1. K3Zn2F7 [I4/mmm], (001) surface, ending in F over K: DFT-r2SCAN half the trace of the surface stress tensor (tensile positive) 0.3 N/m
2. ZnO(110) [No. 216], ZnO-terminated, with ZnO beneath: DFT-r2SCAN half the trace of the surface stress tensor (tensile positive) -0.9 N/m
3. V2MoO8(201) [No. 12], terminated by half a layer of MoO, with O beneath: DFT-r2SCAN half the trace of the surface stress tensor (tensile positive) 1.6 N/m
4. Sc4TiN5(101) [No. 139], terminated by half a layer of N, with Sc, N, Sc, N and Ti beneath: DFT-r2SCAN half the trace of the surface stress tensor (tensile positive) -0.2 N/m
5. Ag2W2O7(010) [No. 2], terminated by half a layer of O, with O beneath: DFT-r2SCAN half the trace of the surface stress tensor (tensile positive) 1.0 N/m
6. Cr2GeC MAX phase(10-10), terminated by Ge (out of Cr2Ge), with 2 Cr (out of Cr2Ge) and 2 C beneath: DFT-r2SCAN half the trace of the surface stress tensor (tensile positive) 2.2 N/m
7. Zr2Nb2C3(100) [No. 12], terminated by half a layer of C, with Zr beneath: DFT-r2SCAN half the trace of the surface stress tensor (tensile positive) 0.3 N/m
8. ordered Hf0.5Zr0.5N(10-10) [No. 194], terminated by Zr (out of ZrN2), with 2 N (out of ZrN2) and 2 Hf beneath: DFT-r2SCAN half the trace of the surface stress tensor (tensile positive) 2.8 N/m
9. TmCuGe [P63/mmc], (10-10) surface, ending in CuGe over 2 Tm: DFT-r2SCAN half the trace of the surface stress tensor (tensile positive) 2.2 N/m
10. La2RuRh3As4(112) [No. 115], RhAs-terminated, with La2RuRhAs2 beneath: DFT-r2SCAN half the trace of the surface stress tensor (tensile positive) 1.8 N/m
11. YAl2Si2(10-11) [No. 164], Al-terminated, with Si beneath: DFT-r2SCAN half the trace of the surface stress tensor (tensile positive) 0.2 N/m
12. Sr2Pb2EuCu3O8(001) [No. 123], terminated by half a layer of Cu, with PbO beneath: DFT-r2SCAN half the trace of the surface stress tensor (tensile positive) -1.0 N/m